Simulation summary

DFT-r2SCAN predicts that an In atom (bonded to 5 O at 2.06 to 2.20 Å) in amorphous InGaZnO4 of low density (4.75 g/cm³) (defect-free, quenched sample 5) (remark: such values missed their lab check, which had only other elements; a learned potential made the glass; the sign means little, as η is near 1) has a QCC C_Q for In-115 of 180 MHz and an EFG tensor asymmetry of 0.96.